DFT results

[rev-vdW-DF2 on r²SCAN+rVV10 geometries] hydrogenated amorphous silicon carbide (SiC:H) with 42% H (modelled as Si40C44H60), reaction Si-CH3 + HCl → Si-Cl + CH4 of one molecule with one Si-CH3 bond, at one 1.88 Å bond picked for a low transition state and as typical, with the attacked Si bonded to 4 C, and the leaving C to 3 H and 1 Si at angles of 106°, 108° and 120° to the bond (remark: not checked against measurements; the glass is a bond-switching model): encounter complex energy relative to the infinitely separated molecule and glass = 0.34 eV
[r²SCAN ΔSCF on r²SCAN+rVV10 geometries] bare, unpassivated (001) surface of the monoclinic polymorph of HfO₂, F atom (in F5W; bonded to W, and to Hf of the surface; F-W 1.93 Å, F-surface Hf 2.39 Å) of reacted WF6 (split into F5OW (with O from the slab, on Hf) and F (on Hf)), surface concentration Γ = 0.95 nm⁻² (remark: not checked against measurements; the surface is metastable, as it has a lower form; other products may be lower): F 1s core-level shift with respect to W-bound F in gaseous WF₆ = -0.98 eV, initial-state F 1s chemical shift referenced to W-bonded F in the free WF₆ molecule = 0.23 eV, F 1s BE shift due to final-state effects, referenced to F bound to W in WF₆ vapor = -1.21 eV
[RPBE on r²SCAN geometries] Rh (Fm-3m), Ta on Rh's site at the top of the slip by 1/6[11-2] on (111) (remark: not checked against measurements): segregation energy at the site closest to the fault plane (negative = bound) = 0.010 eV, E_seg at the most stable site near the fault, negative for binding = -0.134 eV
[DFT-r2SCAN] low-density a-InGaZnO₄ (ρ = 5.24 g/cm³), Ga atom (bonded to 4 O; 3.61 Å from the defect) at an O vacancy (charge 0; the missing O was bonded to 1 Ga and 2 Zn; nearest metals Zn at 1.4 Å, Zn at 1.6 Å, Ga at 1.6 Å, Zn at 3.5 Å and Ga at 3.6 Å) (remark: such values missed their lab check; a learned potential made the glass; the sign means little, as η is near 1): NQCC C_Q for Ga-71 = 19.6 MHz, EFG asymmetry parameter η = 0.98
[rev-vdW-DF2] bare (110)-oriented tantalum surface, ordered monolayer of the phosphonic acid C18H39O3P (R-PO(OH)2 → RPO3H* + ½ H2, R = octadecyl) (remark: not checked against measurements; a small difference, which magnifies errors): energy change per molecule added on taking the packing density from 3.72 to 4.35 per nm² (negative if energy is released) = -3.8 eV, energy change per molecule added on taking the packing density from 4.35 to 5.21 per nm² (negative if energy is released) = -3.8 eV
[r²SCAN molecular dynamics] bromine-terminated silicon (100) in the 2×1 reconstruction (one Br at each end of every dimer), one impact of a neutral 35 eV Ar atom, incident along the normal, aimed at a point 0.1 Å from the highest Si atom, on a line that passes 0.77 Å from Br 2.1 Å above the top and 0.10 Å from Si at the top, slab at 0 K, depths below the host's highest atom, negative above it (remark: one trajectory, not a mean): ΔE_pot(t = 1 fs) = -0.01 eV, ΔE_pot(t = 6 fs) = 0.04 eV, ΔE_pot(t = 11 fs) = 0.73 eV, ΔE_pot(t = 16.2 fs) = 5.16 eV, ΔE_pot(t = 22.2 fs) = 18.44 eV, ΔE_pot(t = 23.8 fs) = 19.35 eV
[binary-encounter-Bethe (BEB) theory on Hartree-Fock orbitals with an ωB97M-V threshold] gaseous ZrHCl2, name: dichlorohydridozirconium (remark: not checked against measurements; Hartree-Fock's electronic state may differ from DFT's): total ionisation cross section σ_ion for 70 eV electrons = 11.0 Å², total ionisation cross section σ_ion for 100 eV electrons = 10.5 Å², total ionisation cross section σ_ion for 200 eV electrons = 8.11 Å², total ionisation cross section σ_ion for 500 eV electrons = 4.66 Å², total ionisation cross section σ_ion for 1000 eV electrons = 2.80 Å²
[r²SCAN+rVV10] short-circuited Pt(001)/PbTiO₃(001)/Pt(001) capacitor with a tetragonal P4mm film, 16 cation planes thick, ending in TiO2 below and PbO above, fcc Pt strained to fit the film, abrupt single-domain model, polarized away from the top interface, planes counted from the interface that the polarization points away from (remark: not checked against measurements): mean net Bader charge on the cations of cation layer 1 = 1.40 e, mean net Bader charge on the cations of cation layer 2 = 2.29 e, mean net Bader charge on the cations of cation layer 3 = 1.43 e, mean net Bader charge on the cations of cation layer 4 = 2.30 e, mean net Bader charge on the cations of cation layer 5 = 1.43 e, mean net Bader charge on the cations of cation layer 6 = 2.30 e
[RPBE//rev-vdW-DF2] scission of surface-bound Al(CH₃)₂F into surface-bound Al(CH₃)F and CH₃ on W(110) (remark: no saddle, as the path falls straight to the products; the top lies below the separated reactants or products): highest energy on the proposed pathway, relative to the vapor-phase reactant = -1.00 eV
[r²SCAN-D4//ωB97X-D3(BJ)] unimolecular decomposition of GaH₃(NH₃)(g) to GaH₂(NH₃)(g) and H(g) (remark: not checked against measurements): bond dissociation energy at 0 K = 3.44 eV
[harmonic transition-state theory on optB88-vdW//rev-vdW-DF2] decomposition of surface-bound MoOF₂ to surface-bound MoOF and fluorine adatom on Mo(321) (remark: the same calculation in rev-vdW-DF2 missed its lab check on barriers; no saddle was found on the path): log10 of the forward rate coefficient in s⁻¹ at 200 °C = 11.7, log10 of the forward rate coefficient in s⁻¹ at 300 °C = 12.1, log10 of the forward rate coefficient in s⁻¹ at 400 °C = 12.4, log10 kb (s⁻¹ per site, unit coverages) at 300 °C = 5.6
[scalar-relativistic r²SCAN] pair of neutral O and Ti atoms in vacuum, interaction energy as a fraction of the bare internuclear repulsion, lowest state identified (remark: not checked against measurements; r2SCAN's free Ti atom has a configuration that isn't the lowest in CCSD(T)): Coulomb screening factor for atoms 0.7 Å apart = 0.0335, Coulomb screening factor for atoms 0.8 Å apart = 0.0205, Coulomb screening factor for atoms 0.9 Å apart = 0.0123, Coulomb screening factor for atoms 1 Å apart = 0.00693, Coulomb screening factor for atoms 1.1 Å apart = 0.00311, Coulomb screening factor for atoms 1.2 Å apart = 0.000277
[LAK on r²SCAN geometries] amorphous phase of In-Ga-Zn-O with 2:2:1 cation stoichiometry, Zn atom (bonded to 4 O at 1.91 to 2.09 Å), defect-free, melt-quenched sample 6 (remark: such values missed their lab check; a learned potential made the glass; the sign means little, as η is near 1): nuclear quadrupole coupling constant C_Q of ⁶⁷Zn = 20.3 MHz
[ωB97M-V//ωB97X-D3(BJ)] the gas-phase dissociative ionization e⁻ + PtBr2(CO)2 → PtBr(CO)2⁺ + Br + 2 e⁻ (remark: not checked against measurements): reaction threshold energy from thermochemistry at 0 K = 11.11 eV
[LAK + Boltzmann transport] Al-terminated θ-CuAl2(110) under a thin melt-quenched SiOCH layer, layer of 53 atoms per nm², mean of 2 samples, cut with its top layer 1.35 Å above the next (Al) layer, termination variant 1, 163 Å² surface cell (remark: the same calculation in r2SCAN missed its lab check on pure metals; a learned potential made the layer): surface diffuseness 1 − p (0 = fully specular) = 0.646, thickness-normalized surface resistivity contribution, Δρ·t per surface, thick film, current-direction average = 8.68 μΩ cm nm, thickness-normalised excess resistivity Δρ·d for one surface of a thick film, current in the [001] direction = 7.85 μΩ cm nm, thickness-normalised excess resistivity Δρ·d for one surface of a thick film, current in the [11̄0] direction = 9.51 μΩ cm nm
[r²SCAN+rVV10] AlN (wurtzite), Sc content 25% of all cation sites, Sc in alternate (0001) layers only, stress-free Al₃₆Sc₁₂N₄₈ supercell, lowest-barrier unconstrained polarization reversal pathway found in 48 f.u. (remark: not checked against measurements): ferroelectric switching barrier = 77.6 meV per formula unit
[B2GP-PLYP-D3(BJ)//ωB97X-D3(BJ)] gaseous Sn(NMe2), name: (dimethylamido)tin (remark: not checked against measurements): vertical ionisation energy (VIE) = 6.27 eV, adiabatic ionization energy = 6.24 eV, vertical electron affinity EA_v = 0.40 eV, electron affinity (adiabatic) = 0.58 eV, VDE of the anion = 0.78 eV
[transition-state theory on rev-vdW-DF2//r²SCAN+rVV10] Cu (111), bare, methoxo(methyl)bis(methylcyclopentadienyl)hafnium adsorbed on a full inhibitor layer of pyridine (bound by pyridine → C5H4N* + ½ H2; 4.7 per nm²), 10 Pa gas pressure, 1.48 nm² cell (remark: not checked against measurements; with estimated vibrations): log₁₀ of the equilibrium fractional surface coverage of the undissociated molecule at 250 °C, reactions excluded = -9.9
[ωB97M-V//ωB97X-D3(BJ)] gaseous PH(OiPr), name: hydrido(isopropoxo)phosphorus (remark: not checked against measurements): adiabatic ionization energy = 7.46 eV
[r²SCAN+rVV10] 6-cation-layer rutile (P42/mnm) SnO₂(101) slab in vacuum, both in-plane lattice parameters strained by -2%, bare faces (remark: this method missed its lab check): relative change in interlayer spacing from the bulk value for cation layers 1 and 2 (layer 1 at the surface, mean of the two faces) = -1.7 %, relative change in interlayer spacing from the bulk value for cation layers 2 and 3 (layer 1 at the surface, mean of the two faces) = 0.5 %, relative change in interlayer spacing from the bulk value for cation layers 3 and 4 (layer 1 at the surface, mean of the two faces) = -0.3 %
[r²SCAN+rVV10] wurtzite GaN alloyed with B at 4.17% of the cation sites, σ = 0, monodomain, single SQS configuration, Ga₄₆B₂N₄₈ (remark: not checked against measurements): elastic constant C11 = 374 GPa, elastic constant C12 = 138 GPa, elastic constant C13 = 100 GPa, elastic constant C33 = 414 GPa, elastic constant C44 = 100 GPa
[ωB97M-V//ωB97X-D3(BJ)] gas-phase reaction SiCl(CH3)3 + Si(OSiH3)3 → Si(CH3)3 + SiCl(OSiH3)3, second reactant: a molecular model of an E′ centre, which is a threefold Si with an unpaired electron; surface modeled: silica: Eckart transmission coefficient for the highest-energy transition state at 100 °C = 1, Eckart transmission coefficient for the highest-energy transition state at 200 °C = 1, Eckart transmission coefficient for the highest-energy transition state at 300 °C = 1, Eckart transmission coefficient for the highest-energy transition state at 400 °C = 1
[DFT-HSE06] interstitial H near the interface of nitrided SiO2 on the polar faces of 4H-SiC, 3.5 Å into the amorphous SiO2 from interface 1, the Si face, (0001), of 4H-SiC against nitrided SiO2, bonded to 1 O at charge +1, bonded to 1 Si at charge -1 (remark: one site in one model; shallow levels aren't counted; its depth differs with its charge): thermodynamically stable charge state with EF at the 4H-SiC valence band maximum = 1 e, most stable charge state when EF lies at the CBM of 4H-SiC = -1 e
[DFT-HSE06] hydrogen interstitial defect in amorphous In-Ga-Zn oxide of metal composition In:Ga:Zn = 2:1:1, model 6 (171 atoms/cell), Fermi level at EC, reservoir ½H₂ (remark: a learned potential made the glass; the activation energy is too high, to judge by measurements): formation plus migration energy for long-range diffusion, from the lowest-energy site, charge state +1 = 0.11 eV
[r²SCAN molecular dynamics] amorphous SiO₂ surface with a free OH density of 1.4 nm⁻², one impact of a neutral 25 eV Ar atom, incident along the normal, on a line that passes 1.52 Å from O 3.6 Å below the top and 1.12 Å from O 6.3 Å below the top, slab at 0 K, depths below the host's highest atom, negative above it (remark: one trajectory, not a mean; a learned potential made the glass): distance between the projectile and the closest atom at time 1.2 fs = 3.35 angstrom, distance between the projectile and the closest atom at time 7.1 fs = 3.01 angstrom, distance between the projectile and the closest atom at time 13 fs = 2.78 angstrom, distance between the projectile and the closest atom at time 19 fs = 2.71 angstrom, distance between the projectile and the closest atom at time 24.9 fs = 2.53 angstrom, distance between the projectile and the closest atom at time 31 fs = 2.07 angstrom
[ωB97M-V/SMD//B3LYP-D4 with no outer waters] aqueous conversion of [Zn(NH3)2(OH)(H2O)2]⁺ (trigonal bipyramidal, singlet) to [Zn(NH3)2(OH)(H2O)]⁺ (tetrahedral, singlet), stoichiometry completed with H₂O(l) (remark: not checked against measurements): standard Gibbs energy change (ΔG°, 25 °C) = -6.5 kJ mol⁻¹
[DFT-r2SCAN] Ru-site Si at the commensurate RuAl(110)/TiN(111) heterointerface, N-terminated on the TiN side, most compressed Ru site, solute density 1/1.64 nm⁻², coincidence cell 13:21, twist 11.3°, ε(TiN) = 1.7%, -1.2% (remark: not checked against measurements; an idealized interface, with no sites tried inside the TiN): segregation energy relative to a substitutional site in bulk RuAl (negative = favorable segregation) = -0.30 eV
[a collision-limit estimate on CCSD(T)//PBE0-D3(BJ)] the gas-phase reaction GaCl2I → GaClI + Cl (remark: not checked against measurements): upper-limit estimate of log10(k∞ / s⁻¹) at T = 200 °C = -26.3, upper-limit estimate of log10(k∞ / s⁻¹) at T = 300 °C = -18.7, upper-limit estimate of log10(k∞ / s⁻¹) at T = 400 °C = -13.4
[HISS] H interstitial near the interface of SiO₂ and Si₀.₇₅Ge₀.₂₅(110) strained to Si, 0.6 Å into the Si0.75Ge0.25 from interface 2, bonded to 1 O at charge +1, bonded to 1 Si at charge -1, Fermi level at the VBM of Si0.75Ge0.25, against H2 molecules (remark: one site in one model; its depth differs with its charge; not checked against measurements): formation energy for a defect charge of +1 = 0.45 eV
[CCSD(T)//ωB97X-D3(BJ)] the gas-phase dissociative ionization e⁻ + SFBr → SBr + F⁺ + 2 e⁻ (remark: not checked against measurements): reaction threshold energy from thermochemistry at 0 K = 20.72 eV
[LAK on r²SCAN geometries] non-crystalline In-Zn oxide of metal composition In:Zn = 1:3, In atom (neighbours O at 2.09, 2.14, 2.20, 2.21 and 2.41 Å; nearest metal Zn at 3.12 Å; 2.09 Å from the defect) at an O vacancy (charge +1; the missing O was bonded to 2 In and 2 Zn; nearest metals Zn at 1.8 Å, In at 2.1 Å, Zn at 2.2 Å, In at 2.9 Å and Zn at 3.0 Å) (remark: a learned potential made the glass; it may ionize in a larger cell; this form is never the stable one in HSE06): integrated s spin density within the atom's PAW sphere = 0.038 electrons, p spin population ρp inside the atom's PAW sphere = 0.033 electrons, d contribution to the atomic spin moment inside the PAW sphere = 0.008 electrons
[r²SCAN+rVV10] amorphous Si2N2O, reaction Si-N + HBr → Si-Br + H-N of one molecule with one Si-N bond, at one 1.75 Å bond picked as typical, with the attacked Si bonded to 2 O and 2 N, and the leaving N to 3 Si at angles of 131° and 132° to the bond (remark: a learned potential made the glass): calculated zone-center band gap of the bare supercell before adding the molecule = 4.11 eV, calculated supercell band gap at Γ with the unreacted molecule nearby = 3.77 eV, calculated Eg (Γ point, TS) = 3.20 eV, calculated band gap Eg of the simulation cell (Γ point, product) = 4.02 eV